monoclinic Tl2TaCl2Br4 in C2/m was studied in DFT (r2SCAN) (remark: doubtful: a missing or small moment may come from starting with too little spin, or none), where its near-Fermi-level density of states (DOS, window half-width ≈ 0.2 eV) equals 0.838 states/eV per atom.